First-principles data

* initially bare monoclinic HfO2(-111), after adsorbing 1.5 HBr per nm², 1.31 nm² cell: r²SCAN+rVV10 (remark: from a provisional projection) mean H-O ICOHP for added H bonded to 1 O -9.21 eV, ICOBI bond index of the H–O bonds, averaged over added H with O coordination number 1 0.78
* Ir-for-W substitution in amorphous W4N, mean of the per-site values: r2SCAN meta-GGA (remark: a learned potential made the glass) net Bader charge of Ir -1.14 e, V_Bader(Ir) 18.9 Å^3, local magnetic moment of Ir 0.0 μB, shortest Ir–X distance (X = any atom) 2.38 angstrom
* bare α-quartz SiO2(0001), closed by siloxane bridges, recoil ejection of O from the surface, outermost O atom with 2 O-Si bonds to the surface, 10.5 eV recoil along the outward surface normal, 1.44 nm² cell, 0 K, single trajectory: r²SCAN molecular dynamics magnetization integrated over the atomic spheres of the O at 4.93 fs 0.00 μB, magnetization integrated over the atomic spheres of the O at 10.93 fs 0.00 μB, magnetization integrated over the atomic spheres of the O at 20.11 fs 1.22 μB, magnetization integrated over the atomic spheres of the O at 33.93 fs 1.38 μB, magnetization integrated over the atomic spheres of the O at 54.65 fs 1.51 μB
* H2 on Cu(111): RPBE//rev-vdW-DF2 (remark: the same calculation in rev-vdW-DF2 missed its lab check) adsorption energy E_ads (negative = bound) 0.02 eV
* clean TiN(100) surface, RuO4 adsorbed on a full inhibitor layer of pivalic acid (bound by tBuCOOH → C5H9O2* + ½ H2; 3.9 per nm²), less one molecule per cell,, 10 Pa gas pressure, 1.78 nm² cell: transition-state theory on optB88-vdW//r²SCAN+rVV10 (remark: not checked against measurements; its electronic state is in doubt; with estimated vibrations) log10 of the equilibrium site occupancy (fraction of sites) by the intact molecule at 250 °C, neglecting reactions 0.0
* gas-phase formation of SiF3OCHO and HF from SiF4 and HCOOH by protonolysis: CCSD(T)//ωB97X-D3(BJ) (remark: the same calculation in ωB97M-V missed its lab check on activation energies) H(TS) − H(separated reactants) at 298 K on the singlet (S = 0) surface 56.6 kJ mol⁻¹
* 2×1-reconstructed Si(100) slab with both atoms of every dimer singly H-terminated, C atom (in C6H10; bonded to 2 C, and to Si of the surface; one of 2 alike) of reacted 3-hexyne (inserted into a surface Si-Si bond), surface coverage 0.85 nm⁻²: r²SCAN ΔSCF on r²SCAN+rVV10 geometries (remark: not checked against measurements; other products may be lower) core-level C 1s binding-energy shift (relative to C bonded to 2 C in gaseous hexyne) -1.37 eV, initial-state part of the C 1s shift (relative to C bonded to 2 C in gaseous hexyne) 1.18 eV, final-state (screening) part of the C 1s shift (relative to C bonded to 2 C in gaseous hexyne) -2.55 eV
* Ir(111), with a quarter layer of O in fcc hollows (2×2), surface Ir atom (bonded to 9 Ir, and to I of the adsorbate; 1.2 Å below the adsorbate-free surface's top heavy atom; one of 2 alike) beside reacted SiH2I2 (split into HISi (on Ir and O), OH (with O from the slab, with no bond to the surface) and I (on Ir)), coverage 0.98 per nm²: PBEsol ΔSCF on r²SCAN+rVV10 geometries (remark: its lab check passed, but had no case like this; other products may be lower) binding energy E_b of the iridium 4f7/2 level with respect to the Fermi energy after calibration to one experimental line 60.34 eV, ΔE_B(Ir 4f7/2) relative to the substrate line -0.47 eV
* gaseous tricarbonyl(nitrosyl)cobalt (Co(CO)3(NO)), C atom (bonded to O and Co; one of 3 alike), isolated, in vacuum: RPBE ΔSCF on r²SCAN+rVV10 geometries vacuum-referenced C 1s core-level binding energy calibrated against one experimental peak 293.51 eV, C 1s binding energy shift relative to C bonded to 4 H in gas-phase CH4 2.67 eV
* AlCl3I adsorbed on the Al-terminated (110) surface of γ-TiAl: rev-vdW-DF2 (remark: some starts fell apart, so it may be short-lived) net QTAIM charge on the adsorbate -0.90 e, ΔWF on adsorption, 1.37 nm² per adsorbate 0.70 eV, highest-frequency harmonic mode of the adsorbate 535 cm-1
* TiN(001)/m-HfO2(010)/TiN(001) stack with 7.5 extra O atoms per nm², O atom (bonded to 3 Hf at 2.07 to 2.23 Å and 1 La at 2.30 Å; bonded to the added La; 4.8 Å into the monoclinic HfO2(010) from the electrode's outer plane) at La on Hf's site (3.0 Å into the monoclinic HfO2(010) from the electrode's outer plane) in a stack: PBEsol ΔSCF on r²SCAN geometries (remark: atoms' shifts narrowly missed their lab check; one small model of the interface; includes a wider rearrangement of the stack; the oxide's binding energies are probably too high) binding energy of the oxygen 1s core level from the Fermi energy, calibrated using one experimental line 530.33 eV
* MeCHO adsorbed on bare Co(0001), associative (non-dissociative) adsorption at 1.19 nm⁻²: vdW-DF2 shortest interfacial C-Co bond, adsorbate C to substrate Co 2.05 angstrom